## Rb2AuH5 (I4mm, No. 107)
r2SCAN results
softest optical mode frequency at q = 0 (negative if unstable): 63.51 cm-1
average high-frequency dielectric constant: 2.958
orientationally averaged refractive index in the long-wavelength limit: 1.720